DFT results

Crystal; Symmetry; System; Functional; Remark; Result
isolated Fe adatom at the A step of stepped Os(0001) (square microfacet); -; -; transition-state theory on r²SCAN+rVV10; this method missed its lab check on barriers; "rate per path of hopping along the step's foot (25 °C) 0.066 s⁻¹; rate per path of hopping along the step's foot (100 °C) 42 s⁻¹; rate per path of hopping along the step's foot (250 °C) 68000 s⁻¹; rate per path of hopping along the step's foot (400 °C) 4e+06 s⁻¹"
BN; F-43m; Gd on B's site; DFT-HSE06; -; "highest stable charge 1 e; lowest stable charge 0.00 e"